Compound, Space group, Case, Method, Result
SrCaSi, Pnma, -, optB86b-vdW, D_calc 2.93 g/cc; E_hull (compound itself excluded from the hull) -18 meV atom⁻¹
CaRhBi, Pnma, -, PBEsol, D_calc 8.65 g/cc; E_hull (compound itself excluded from the hull) 12 meV atom⁻¹; density of states at the Fermi energy 0.52 per eV per atom
Tb₃Tm, I4/mmm, -, r2SCAN, D_calc 8.50 g/cc; E_hull (compound itself excluded from the hull) 56 meV atom⁻¹; density of states at the Fermi energy 1.34 per eV per atom
ZnSbO₂Cl, P2₁/c, no spin, r²SCAN+rVV10, D_calc 4.31 g/cc; atomisation energy per atom 3.73 eV per atom
NiV2O6, P21/c, -, r²SCAN+U, D_calc 4.65 g/cc; E_hull (compound itself excluded from the hull) 29 meV atom⁻¹
InCr(BO₃)₂, R3̄, -, r²SCAN+U, D_calc 4.94 g/cc; E_hull (compound itself excluded from the hull) -1 meV atom⁻¹
Ca₃UN₄, I4/mmm, -, r2SCAN, D_calc 5.84 g/cc; E_hull (compound itself excluded from the hull) 12 meV atom⁻¹; atomisation energy per atom 5.36 eV per atom
Th2TlH4, I4/mcm, -, r²SCAN+rVV10, D_calc 11.33 g/cc; E_hull (compound itself excluded from the hull) -22 meV atom⁻¹; atomisation energy per atom 4.03 eV per atom; density of states at the Fermi energy 0.19 per eV per atom